{"compound": "tetragonal LiMg₁₄O₁₆Sb", "space_group": "P4/mmm", "system": "(110) biaxial strain, ε = -0.75%", "method": "PET-OMAD-S (machine-learned potential)", "volume [Å³ per atom]": 9.7}
{"compound": "tetragonal HfO₈Zr₃", "space_group": "I4̄2m", "method": "SevenNet-0 (machine-learned potential)", "volume [Å³ per atom]": 11.6}